Within HISS, interstitial H in amorphous In-Zn oxide (In:Zn = 5:1) (174-atom sample no. 6, Fermi level at the conduction band minimum, against ½H2) (remark: a learned potential made the glass; not checked against measurements; includes a lasting rearrangement of the glass) is found to have a formation energy of the charge -1 defect at its most stable site as an OH group with two electrons trapped alongside of 0.54 eV.
ZrO₂ (polar orthorhombic, No. 29) doped with Y and Nb on 6.25% and 6.25% of the cation sites respectively (σ = 0, Zr₂₈Y₂Nb₂O₆₄ SQS (one configuration), monodomain, direction 1 = longest axis, direction 3 = +P defined from the fluorite structure) was studied in LDA (remark: not checked against measurements), where its stiffness coefficient C11 equals 390 GPa, its stiffness coefficient C22 equals 386 GPa, its stiffness coefficient C33 equals 364 GPa, its stiffness coefficient C23 equals 131 GPa, its stiffness coefficient C13 equals 126 GPa and its stiffness coefficient C12 equals 161 GPa.
Within HSE, V_Si-Oᵢ in diamond cubic Si (Fd3̄m, #227) (total magnetic moment 1 μB for q = +1 and 0 μB for q = 0) (remark: a lower electronic state was found; one vibration describes it poorly; from an extrapolated curve; such values missed their lab check) is found to have a Huang–Rhys S of the final charge state +1 after a vertical transition at the geometry of charge state 0 of 40.
the TS for the gas-phase reaction of Si(CH₃)₃(OCH₃) with SiH₃OH to give Si(CH₃)₃(OSiH₃) and CH₃OH (singlet path; second reactant: a molecular model of a lone silanol, in its smallest model; surface modeled: silica) was studied in ωB97X-D3(BJ), where its absolute frequency of the imaginary mode equals 317 cm-1 and its Hirshfeld group charge Q of the atoms originating from the first reactant equals 0.15 e.